YSc2In2N5 (Imm2), -0.8% biaxial strain in the (001) plane by PBEsol -> E_strained − E_unstrained 1.990 meV per atom, mean biaxial stress (tension positive) -3.225 GPa
PbSi2 (C2/m), +1.6% biaxial strain in the (001) plane, other dimensions held by PET-OMat-S (machine-learned potential) -> E_strained − E_unstrained 5.349 meV per atom, mean biaxial stress (tension positive) 1.958 GPa
Fe2Rh3In (P-3m1), -1% biaxial strain in the (11-20) plane by PET-OMat-S (machine-learned potential) -> E_strained − E_unstrained 2.601 meV per atom, mean biaxial stress (tension positive) -2.881 GPa
K4ZnP2 (R-3m), -0.5% biaxial strain in the (0001) plane by PBE -> E_strained − E_unstrained 0.453 meV per atom, mean biaxial stress (tension positive) -0.200 GPa
MoSTe, nanosheet, +1% uniaxial strain along a shortest lattice vector by PBE -> E_strained − E_unstrained 0.911 meV per atom, in-plane uniaxial stress (+ tensile, − compressive) 0.949 N/m
Ta2O5 (Pmm2), +0.5% uniaxial strain along [001] by PET-OMat-S (machine-learned potential) -> E_strained − E_unstrained 0.264 meV per atom, uniaxial normal stress (compression negative) 1.350 GPa
CuGaPCl (R3m), +4.5% uniaxial strain along [0001], other dimensions held by PBEsol -> E_strained − E_unstrained 12.17 meV per atom, uniaxial normal stress (compression negative) 4.345 GPa
Co3Pd2Ni2 (R3m), -1.6% biaxial strain in the (0001) plane by PET-OMat-S (machine-learned potential) -> E_strained − E_unstrained 8.057 meV per atom, mean biaxial stress (tension positive) -6.802 GPa